orthorhombic MgSiPAs [I2_12_12_1, orthorhombic] | r2SCAN meta-GGA | formation energy from the elements: -0.5 eV per atom
tetragonal KAuTe2 [P4/mbm, tetragonal] | SCAN+rVV10 (remark: doubtful: it includes the strain energy of another functional's geometry) | formation energy from the elements: -0.6 eV per atom
B8C4Se3S [C2] | r2SCAN meta-GGA | formation energy from the elements: 0.0 eV per atom
trigonal Zr6CO2 [P-31m, trigonal] | r2SCAN meta-GGA | formation energy from the elements: -1.5 eV per atom
tetragonal Mg4AgGa5 [P4/mmm, tetragonal] | HSE06 hybrid DFT (remark: doubtful: it includes the strain energy of another functional's geometry) | formation energy from the elements: -0.1 eV per atom
rhombohedral tristrontium dibismuthide (Sr3Bi2) [R-3c, rhombohedral] | r2SCAN+SOC (remark: doubtful: it includes the strain energy of another functional's geometry) | formation energy from the elements: -1.0 eV per atom
orthorhombic Zr2TiCo3Cu6 [Fmmm, orthorhombic] | DFT (PBEsol) | formation energy from the elements: -0.2 eV per atom
InGaAlTe3 [Cm] | SevenNet-l3i5+D3(BJ) (machine-learned potential) | formation energy from the elements: -0.3 eV per atom
cubic Pd5Cu5B2 [F-43m, cubic] | DFT (PBEsol) | formation energy from the elements: -0.2 eV per atom
tetragonal V7Ru [I4/mmm, tetragonal] | HSE06 hybrid DFT (remark: doubtful: it includes the strain energy of another functional's geometry) | formation energy from the elements: -0.2 eV per atom
tetragonal Ba2TiSnO6 [P4/mmm, tetragonal] | HSE06 hybrid DFT | formation energy from the elements: -2.8 eV per atom
monoclinic Cd5ZnS5Se [Cm, monoclinic] | vdW-DF3-opt2 | formation energy from the elements: -0.7 eV per atom
Chevrel-phase SrMo6S8 | r2SCAN meta-GGA | formation energy from the elements: -1.1 eV per atom
Ca2YAu3 [Cmmm] | DFT (PBEsol) | formation energy from the elements: -0.8 eV per atom
Zr6AlAs2 [P-62m] | PET-OMat-S (machine-learned potential) | formation energy from the elements: -0.7 eV per atom
tetragonal IrGa4Al [I4/mcm, tetragonal] | SCAN (remark: doubtful: it includes the strain energy of another functional's geometry) | formation energy from the elements: -0.4 eV per atom
monoclinic Sb4TeSe5 [Cm, monoclinic] | r2SCAN+D3(BJ) | formation energy from the elements: -0.3 eV per atom
rhombohedral MgPbS2 [R-3m, rhombohedral] | r2SCAN meta-GGA | formation energy from the elements: -1.1 eV per atom
hexagonal VFeSb [P6_3/mmc, hexagonal] | DFT (PBEsol) | formation energy from the elements: 0.0 eV per atom
tetragonal Yb2Sb4O8BrCl [I4/mmm, tetragonal] | BEEF-vdW (remark: doubtful: it includes the strain energy of another functional's geometry) | formation energy from the elements: -1.8 eV per atom
orthorhombic AgNbSe3 [Cmcm, orthorhombic] | PET-OMAD-S (machine-learned potential) | formation energy from the elements: -0.6 eV per atom
orthorhombic Ti3PdPt2Ge2Si [Amm2, orthorhombic] | HSE06 hybrid DFT (remark: doubtful: it includes the strain energy of another functional's geometry) | formation energy from the elements: -0.9 eV per atom
monoclinic RhGaSe3 [P2_1/m, monoclinic] | rVV10 | formation energy from the elements: -0.4 eV per atom
monoclinic RbAgO2 [C2/c, monoclinic] | DFT (PBEsol) | formation energy from the elements: -0.7 eV per atom
Cd3O2Cl2 [P21/c] | HSE06 hybrid DFT | formation energy from the elements: -1.1 eV per atom
CdSn3Te4 [Pm-3m] | DFT (PBEsol) | formation energy from the elements: -0.3 eV per atom
Ti5MoN6 [I4/mmm] | DFT (PBEsol) | formation energy from the elements: -0.8 eV per atom
tetragonal Ti4Nb4Ir [I4/mmm, tetragonal] | SevenNet-l3i5 (machine-learned potential) | formation energy from the elements: -0.2 eV per atom
rhombohedral ZrNb2CrC4 [R3m, rhombohedral] | HSE06 hybrid DFT (remark: doubtful: it includes the strain energy of another functional's geometry) | formation energy from the elements: -0.5 eV per atom
Y3Sc2InN6 [Cmmm] | GAM (remark: doubtful: it includes the strain energy of another functional's geometry) | formation energy from the elements: -0.8 eV per atom
1T-cobalt diselenide | r2SCAN meta-GGA (remark: doubtful: it includes the strain energy of another functional's geometry) | formation energy from the elements: -0.3 eV per atom; vs measured: CoSe2 (phase not stated): formation enthalpy -105.5 kJ/mol (298 K)
rhombohedral Co2AgCu [R3m, rhombohedral] | r2SCAN+rVV10 (remark: doubtful: it includes the strain energy of another functional's geometry) | formation energy from the elements: 0.2 eV per atom